DFT results

Calculations on orthorhombic Rb2Ce2Ti3O10(010) surface (space group Cmce, no. 64) with r2SCAN meta-GGA yield an ionization energy of 0.80 eV.
Calculations on orthorhombic Zr3SnO7(001) surface (space group Pmmn, no. 59) with r2SCAN meta-GGA yield an ionization energy of 5.82 eV.
With r2SCAN meta-GGA, we obtain for orthorhombic ordered In0.5Al0.5Br2(001) surface (space group Pnna, no. 52) an ionization energy of 6.79 eV.
With r2SCAN meta-GGA, we obtain for trigonal InGa5(OH)6F12(01-12) surface (space group P-3, no. 147) an ionization energy of 7.94 eV.
Calculations on the (0001) surface of Bi2SnS4 (space group R-3m) with r2SCAN meta-GGA yield an ionization energy of 6.18 eV.
Calculations on the (001) surface of Y2I2Cl (space group C2/m) with r2SCAN+rVV10 yield an ionization energy of 3.88 eV.
With r2SCAN meta-GGA, we obtain for orthorhombic Ca4SiS2(130) surface (space group Cmcm, no. 63) an ionization energy of 2.94 eV.
Calculations on tetragonal La2ZnSiN4(110) surface (space group I-4, no. 82) with r2SCAN meta-GGA yield an ionization energy of 2.61 eV.
Calculations on the (116) surface of In2AlSb3 (space group I-4m2) with r2SCAN+rVV10 yield an ionization energy of 4.88 eV.
Calculations on trigonal ThAl4C4(01-11) surface (space group P-3m1, no. 164) with r2SCAN meta-GGA yield an ionization energy of 3.87 eV.
With r2SCAN meta-GGA, we obtain for farringtonite Mg3(PO4)2(110) surface (space group P21/c, no. 14) an ionization energy of 7.22 eV.
With r2SCAN meta-GGA, we obtain for tetragonal LaVO4(001) surface (space group I41/a, no. 88) an ionization energy of 7.06 eV.